Calculated properties

Crystal, Symmetry, Case, Functional, Enthalpy of formation [eV/atom], experiment
PtLa₂Ge, "P2₁/m, monoclinic", -, r²SCAN+rVV10, -1.08, -
Pd₃Rh₃Ta₂, "Pmmm, orthorhombic", -, r2SCAN meta-GGA, -0.54, -
Tc₃Th₅, "P6₃/mcm, hexagonal", -, DFT (PBEsol), -0.13, -
Mn₅As₄, "Cmc2₁, orthorhombic", -, r2SCAN meta-GGA, -0.42, -
Ga₆Fe₆Sm, "Immm, orthorhombic", -, r2SCAN meta-GGA, -0.26, -
Ni₆NbHf, "Pmm2, orthorhombic", -, r2SCAN meta-GGA, -0.35, -
potassium metaborate (KBO₂), "R3̄c, rhombohedral", -, r²SCAN+rVV10, -2.50, formation enthalpy -981.6 kJ/mol (298.15 K)
HgAg₂₆F₂₇, "Fm3̄m, cubic", -, r2SCAN meta-GGA, -1.15, -
BiKTe₂, "R3̄m, rhombohedral", -, r²SCAN+rVV10, -0.73, -
SnZnCuAgTe₄, "I4̄, tetragonal", -, r2SCAN meta-GGA, -0.27, -
GaIn₈Bi₇O₂₄, "P1, triclinic", -, r²SCANh, -1.53, -
TiBi₂O₅, "Cmc2₁, orthorhombic", -, r²SCAN+rVV10, -2.12, -
Ti₅ZrC₃, "C2/m, monoclinic", -, DFT (PBEsol), -0.64, -
Sb₄Te₂Se, "R3̄m, rhombohedral", -, r²SCAN+rVV10, -0.14, -
Al₇Ga₁₆In₈ScO₄₈, "C2, monoclinic", -, r²SCANh, -2.33, -
Ti₂HfN₃, "Immm, orthorhombic", -, DFT (PBEsol), -1.88, -
Hf₁₆H, "P3m1, trigonal", no spin, r2SCAN meta-GGA, -0.03, -
ordered Hf₀.₂Ti₀.₈Te₂, "C2/m, monoclinic", -, r²SCAN+rVV10, -0.85, -
IrMn₅, "Cmmm, orthorhombic", -, r2SCAN meta-GGA, -0.23, -
lanthanum yttrium oxide (LaYO₃), "Ibca, orthorhombic", -, r2SCAN meta-GGA, -3.75, -
Mg3Te2Se, Cc, -, r²SCANh, -1.23, -
Pt3SnBi5, P31m, -, r2SCAN meta-GGA, -0.24, -
ordered MgTe₀.₇₅S₀.₂₅, "Pmm2, orthorhombic", -, r²SCAN+rVV10, -1.15, -
CaBaSb₃, "Pnna, orthorhombic", -, r²SCAN+rVV10, -0.93, -
Zr8CN2, C2/m, -, r2SCAN meta-GGA, -0.88, -
chalcopyrite cadmium germanium phosphide, -, -, r2SCAN meta-GGA, -0.17, "formation enthalpy -97.2 kJ/mol, or -0.252 eV/atom"
LiLaC₂N₄, "P2₁/m, monoclinic", -, r2SCAN meta-GGA, -0.88, -
covellite copper(II) sulfide, -, no spin, r²SCAN+rVV10, -0.28, "CuS (hexagonal, P63/mmc): formation enthalpy -53 kJ/mol, or -0.275 eV/atom"
thallium metavanadate (TlVO₃), "Pbcm, orthorhombic", -, HSE06 hybrid DFT, -1.98, -
Ga₂Mn₆C, "P4/mmm, tetragonal", -, r2SCAN meta-GGA, -0.16, -
InCuSiTe₄, "I4̄, tetragonal", -, r²SCANh, -0.29, -
CdNa₆Cl₈, "Fm3̄m, cubic", -, r²SCAN+rVV10, -2.01, -